We ran RPBE ΔSCF on r2SCAN+rVV10 geometries on a C atom (bonded to 2 H and 2 C; the higher in binding energy of 2 such; one of 2 alike) of gaseous hexane (isolated-molecule calculation) and found that its vacuum-referenced C 1s core-level binding energy calibrated against one experimental peak is 290.37 eV and its C 1s BE shift from C with 4 bonded H neighbors in CH4 vapor is -0.47 eV.
We ran RPBE ΔSCF on r2SCAN+rVV10 geometries on a C atom (in C5H4; bonded to 2 C, and to 2 Mo of the surface) of the adsorbed product of the step C5H5* → C5H4* + H* (earlier: Cp is adsorbed alone) on pristine Mo(110) (areal coverage of 0.89 per square nanometer) (remark: its lab check passed, but had no case like this; the product may have lower forms) and found that its C 1s BE (vs. EF, one-point calibration to experiment) is 283.91 eV.
When a C atom (bonded to 3 H and Si; one of 3 alike) of intact adsorbed SiMe3(NMe2) on α-cristobalite SiO2(101) surface with 4.9 F atoms per nm² (areal coverage of 0.61 per square nanometer) is calculated with HSE06 ΔSCF on r2SCAN+rVV10 geometries (remark: its lab check passed, but had no case like this), the C 1s XPS binding energy referred to the vacuum level of the surface before adsorption and calibrated to a single measured peak is 290.47 eV.
When a C atom (bonded to 3 H and C) of intact adsorbed BuSH on pristine Ru(0001) (areal coverage of 0.99 per square nanometer) is calculated with r2SCAN ΔSCF on r2SCAN+rVV10 geometries (remark: its lab check passed, but had no case like this; at best metastable, as a reacted form is lower; the hole is probably overscreened in this small cell), the C 1s BE (vs. EF, one-point calibration to experiment) is 284.78 eV.
We ran r2SCAN ΔSCF on r2SCAN+rVV10 geometries on a C atom (bonded to O and 2 C, and to O of the surface) of intact adsorbed hexafluoroacetylacetone (enol) on bare (0001) surface of α-Al2O3 (areal coverage of 0.73 per square nanometer) (remark: its lab check passed, but had no case like this; at best metastable, as a reacted form is lower; a bond of the surface opens) and found that its C 1s XPS binding energy referred to the vacuum level of the surface before adsorption and calibrated to a single measured peak is 294.31 eV.
We ran PBEsol ΔSCF on r2SCAN+rVV10 geometries on a C atom (bonded to 3 H and Si; one of 3 alike) of intact adsorbed SiMe3(NMe2) on HfO2(-111) (monoclinic, clean surface) (areal coverage of 0.76 per square nanometer) (remark: its lab check passed, but had no case like this) and found that its C 1s XPS binding energy referred to the vacuum level of the surface before adsorption and calibrated to a single measured peak is 289.94 eV.
We ran PBEsol ΔSCF on r2SCAN+rVV10 geometries on a C atom (in C2H6N; bonded to 3 H and N; one of 2 alike) of reacted Ta(NMe2)5 (split into C8H24N4Ta (on Rh) and C2H6N (on Rh)) on pristine Rh(111) (areal coverage of 1.01 per square nanometer) (remark: its lab check passed, but had no case like this; other products may be lower) and found that its C 1s BE (vs. EF, one-point calibration to experiment) is 285.16 eV.
We ran PBEsol ΔSCF on r2SCAN+rVV10 geometries on a C atom (bonded to 3 H and N; one of 8 alike) of intact adsorbed Ti(NMe2)4 on Si(100)-p(2×2) (clean, buckled dimers) (areal coverage of 0.85 per square nanometer) (remark: its lab check passed, but had no case like this; partly dissociated, with a bond stretched by over 18%) and found that its C 1s XPS binding energy referred to the vacuum level of the surface before adsorption and calibrated to a single measured peak is 290.55 eV.
We ran RPBE ΔSCF on r2SCAN+rVV10 geometries on a C atom (in C5O5W; bonded to O and W, and to Ni of the surface) of reacted W(CO)6 (split into C5O5W (on Al and Ni) and CO (on Ni)) on clean NiAl(110) (areal coverage of 1.08 per square nanometer) (remark: its lab check passed, but had no case like this; other products may be lower) and found that its C 1s BE (vs. EF, one-point calibration to experiment) is 285.41 eV.
We ran RPBE ΔSCF on r2SCAN+rVV10 geometries on a C atom (in C2H6ClSi; bonded to 3 H and Si; one of 2 alike) of reacted SiMe2Cl2 (split into C2H6ClSi (on Ir) and Cl (on Ir)) on pristine Ir(111) (areal coverage of 0.98 per square nanometer) (remark: its lab check passed, but had no case like this; other products may be lower) and found that its C 1s BE (vs. EF, one-point calibration to experiment) is 283.49 eV.
We ran PBEsol ΔSCF on r2SCAN+rVV10 geometries on a C atom (bonded to 2 H and 2 C; one of 2 alike) of intact adsorbed trimethyl(pyrrolidino)silane on clean TiN(100) (areal coverage of 0.86 per square nanometer) (remark: its lab check passed, but had no case like this; the hole is probably overscreened in this small cell) and found that its C 1s BE (vs. EF, one-point calibration to experiment) is 286.38 eV.